fluorinated anatase TiO2(101) at 10.3 F/nm², reaction Ti(acac)2* + 2 F* → Ti vacancy + TiF2(acac)2(g) at a top Ti atom (originally bonded to 4 O and 2 F), A = 1.16 nm² per surface cell by RPBE//r2SCAN+rVV10 (remark: not checked against measurements; crowded by its periodic images) => energy to desorb the etch product -0.24 eV
fluorinated (-111)-oriented slab of monoclinic HfO2 with 18.3 × 10¹⁴ fluorine atoms per cm², reaction HfCl* + 3 F* → Hf vacancy + HfF3Cl(g) at a top Hf atom (originally bonded to already come out onto the surface, 6.3 Å from its site, and has 6 F), rebuilt surface, 1.31 nm² simulation cell by HSE06-D3(BJ)//r2SCAN+rVV10 (remark: not checked against measurements; the surface has many rebuilt forms, and lower ones may exist; the surface is metastable, as it has a lower form) => energy to desorb the etch product 2.64 eV
fluorine-passivated α-Al2O3(0001) with 15.3 fluorine atoms per nm², reaction Al(CH3COO)* + 2 F* → Al vacancy + AlF2(CH3COO)(g) at a top Al atom (originally bonded to 3 O and 3 F), A = 1.37 nm² per surface cell by ωB97M-V//r2SCAN+rVV10 (remark: not checked against measurements) => energy to desorb the etch product 3.61 eV
bare (10-10) surface of wurtzite ZnO, reaction ZnCl2(CH3CN)2* + 2 H* (on O) → Zn vacancy holding 2 H + ZnCl2(CH3CN)2(g) at a top Zn atom (originally bonded to 3 O), A = 1.34 nm² per surface cell by RPBE//r2SCAN+rVV10 (remark: not checked against measurements; a state may be metastable) => energy to desorb the etch product 1.04 eV
NiCl2(10-14), reaction Ni(DME)* + 2 Cl* → Ni vacancy + NiCl2(DME)(g) (DME = 1,2-dimethoxyethane) at a top Ni atom (originally bonded to 5 Cl), 1.44 nm² cell by RPBE//r2SCAN+rVV10 (remark: not checked against measurements) => energy to desorb the etch product 0.72 eV
(10-14) CoCl2 surface, reaction Co(CO)2* + 2 Cl* → Co vacancy + CoCl2(CO)2(g) at a top Co atom (originally bonded to 5 Cl), A = 1.49 nm² per surface cell by RPBE//r2SCAN+rVV10 (remark: not checked against measurements; another spin state is close in energy) => energy to desorb the etch product 0.16 eV
fluorinated (-111)-oriented slab of monoclinic HfO2 with 18.3 × 10¹⁴ fluorine atoms per cm², reaction Hf(hfac)2* + 2 F* → Hf vacancy + HfF2(hfac)2(g) at a top Hf atom (originally bonded to already come out onto the surface, 6.3 Å from its site, and has 6 F), rebuilt surface, 1.31 nm² simulation cell by ωB97M-V//r2SCAN+rVV10 (remark: not checked against measurements; crowded by its periodic images; the surface has many rebuilt forms, and lower ones may exist; the surface is metastable, as it has a lower form) => energy to desorb the etch product 3.93 eV
fluorinated (-111)-oriented slab of monoclinic ZrO2 with 18.0 × 10¹⁴ fluorine atoms per cm², reaction Zr(hfac)* + 3 F* → Zr vacancy + ZrF3(hfac)(g) at a top Zr atom (originally bonded to already come out onto the surface, 6.4 Å from its site, and has 6 F), rebuilt surface, 1.33 nm² simulation cell by ωB97M-V//r2SCAN+rVV10 (remark: not checked against measurements; the surface has many rebuilt forms, and lower ones may exist; the surface is metastable, as it has a lower form) => energy to desorb the etch product 3.09 eV
β-ZrF4(100) with one extra ZrF4 unit, reaction Zr(CH3)4* → Zr(CH3)4(g) at the added Zr atom (originally bonded to 6 F), A = 1.54 nm² per surface cell by r2SCAN+rVV10 (remark: not checked against measurements) => energy to desorb the etch product 1.37 eV
amorphous AlF3, reaction AlI2* + F* → Al vacancy + AlFI2(g) at a top Al atom (originally bonded to 5 F), 1.39 nm² cell by ωB97M-V//r2SCAN+rVV10 (remark: not checked against measurements; one site of one small amorphous model) => energy to desorb the etch product 3.76 eV
(0001) LaF3 surface, reaction LaH2* + F* → La vacancy + LaH2F(g) at a top La atom (originally bonded to 9 F), A = 1.33 nm² per surface cell by rev-vdW-DF2//r2SCAN+rVV10 (remark: not checked against measurements) => energy to desorb the etch product 5.82 eV
Co(0001) with an adatom, reaction CoCl2(PMe3)* → CoCl2(PMe3)(g) at the added Co atom (originally bonded to 3 Co), 1.31 nm² cell by RPBE//r2SCAN+rVV10 (remark: not checked against measurements; a state may be metastable; another spin state is close in energy) => energy to desorb the etch product 1.56 eV
β-ZrF4(-111) surface, reaction Zr(PMe3)* + 4 F* → Zr vacancy + ZrF4(PMe3)(g) at a top Zr atom (originally bonded to 6 F), A = 1.80 nm² per surface cell by ωB97M-V//r2SCAN+rVV10 (remark: not checked against measurements; a state may be metastable) => energy to desorb the etch product 3.03 eV
(001) CuCl2 surface, reaction Cu(N2H4)2* + 2 Cl* → Cu vacancy + CuCl2(N2H4)2(g) at a top Cu atom (originally bonded to 4 Cl), A = 1.67 nm² per surface cell by HSE06-D3(BJ)//r2SCAN+rVV10 (remark: not checked against measurements; a lower magnetic state may exist; a state may be metastable; its electronic state is in doubt) => energy to desorb the etch product 2.90 eV
clean hexagonal La2O3(0001) surface, reaction La(OCH3)3* + 3 H* (on O) → La vacancy holding 3 H + La(OCH3)3(g) at a top La atom (originally bonded to 6 O), A = 1.20 nm² per surface cell by RPBE//r2SCAN+rVV10 (remark: not checked against measurements) => energy to desorb the etch product 1.54 eV
fluorinated bixbyite In2O3(111), F areal density 3.4 × 10¹⁴ cm⁻², reaction In(OCH3)3* → In vacancy + In(OCH3)3(g) at a top In atom (originally bonded to 3 O and 3 F), A = 1.78 nm² per surface cell by rev-vdW-DF2//r2SCAN+rVV10 (remark: not checked against measurements) => energy to desorb the etch product 6.28 eV
ScF3(100) at its fivefold site, reaction Sc(HCOO)* + 2 F* → Sc vacancy + ScF2(HCOO)(g) at a top Sc atom (originally bonded to 5 F), 1.62 nm² cell by RPBE//r2SCAN+rVV10 (remark: not checked against measurements; the vacancy's form may be peculiar to r2SCAN+rVV10) => energy to desorb the etch product 4.66 eV
(100) HfF4 surface, reaction Hf(acac)* + 3 F* → Hf vacancy + HfF3(acac)(g) at a top Hf atom (originally bonded to 6 F), A = 1.52 nm² per surface cell by r2SCAN+rVV10 (remark: not checked against measurements) => energy to desorb the etch product 4.60 eV
fluorinated (110)-oriented rutile SnO2 with a surface fluorine concentration of 9.3 atoms nm⁻², reaction Sn(acac)2* + 2 F* → Sn vacancy + SnF2(acac)2(g) at a top Sn atom (originally bonded to 5 O and 1 F), A = 1.29 nm² per surface cell by rev-vdW-DF2//r2SCAN+rVV10 (remark: not checked against measurements; a state may be metastable; sensitive to the slab's thickness) => energy to desorb the etch product 2.69 eV
GaF3(01-12) with one added GaF3 unit, reaction GaCl3* → GaCl3(g) at the added Ga atom (originally bonded to 6 F), A = 2.01 nm² per surface cell by ωB97M-V//r2SCAN+rVV10 (remark: not checked against measurements) => energy to desorb the etch product 2.18 eV
clean β-Ga2O3(010) surface, reaction Ga(acac)3* + 3 H* (on O) → Ga vacancy holding 3 H + Ga(acac)3(g) at a top Ga atom (originally bonded to 3 O), A = 1.37 nm² per surface cell by rev-vdW-DF2//r2SCAN+rVV10 (remark: not checked against measurements; crowded by its periodic images; the surface is metastable, as it has a lower form) => energy to desorb the etch product 3.51 eV
(10-14) MnCl2 surface, reaction Mn(CO)2* + 2 Cl* → Mn vacancy + MnCl2(CO)2(g) at a top Mn atom (originally bonded to 5 Cl), A = 1.58 nm² per surface cell by r2SCAN+rVV10 (remark: not checked against measurements; a state may be metastable; another spin state is close in energy) => energy to desorb the etch product 2.12 eV
(001) SnF4 surface, reaction Sn(OCH3)* + 3 F* → Sn vacancy + SnF3(OCH3)(g) at a top Sn atom (originally bonded to 6 F), A = 1.65 nm² per surface cell by ωB97M-V//r2SCAN+rVV10 (remark: not checked against measurements) => energy to desorb the etch product 4.47 eV
α-PdCl2 (110) surface, reaction Pd(acac)* + Cl* → Pd vacancy + PdCl(acac)(g) at a top Pd atom (originally bonded to 4 Cl), A = 1.55 nm² per surface cell by RPBE//r2SCAN+rVV10 (remark: not checked against measurements; a state may be metastable) => energy to desorb the etch product 0.71 eV
amorphous AlOF, reaction Al(OCH3)3* → Al vacancy + Al(OCH3)3(g) at a top Al atom (originally bonded to 4 F and 2 O), in a rebuilt form of the surface, 1.39 nm² cell by ωB97M-V//r2SCAN+rVV10 (remark: not checked against measurements; one site of one small amorphous model) => energy to desorb the etch product 6.53 eV